Calculations on Cr5CoGa3 (space group I4mm) (double counting: fixed, bands: pbesol, kelvin: 600) with PBEsol+DMFT at 600 K with a fixed double counting yield a minimum of the magnetic-ion character at the VBM and at the CBM (DMFT, 0 if gapless or if the gap is set by a wide band) of 0.00 %.
With r²SCAN+DMFT at 600 K with a fixed double counting, we obtain for Co2Pd3Zn4 (space group P-3m1) a minimum of the magnetic-ion character at the VBM and at the CBM (DMFT, 0 if gapless or if the gap is set by a wide band) of 0.00 %.